Calculated properties

r2SCAN+rVV10 predicts that La2PtAs2 (P6_3/mmc) has a ρ_calc of 8.23 g/cm3, an energy above the convex hull of competing phases of 10 meV/atom, a crystal binding energy relative to isolated atoms of 5.73 eV per atom and an electronic DOS g(E_F) of 0.14 per eV per atom.